DFT results

formula; case; theory; Bader charge on the reacting P atom in the transition state [e]; Bader charge on the reacting Ga atom in the transition state [e]; Bader charge on the reacting H atom in the transition state [e]
otherwise clean GaP(110) surface; "reaction C2H5* → H* + C2H4(g) (β-hydride elimination; the group's β H atom goes to a surface P atom that is bonded to its site) at two bonded surface atoms (Ga-C2H5 and bare P), lateral cell area of 1.25 nm²"; r2SCAN+rVV10; -0.57; 0.99; -0.09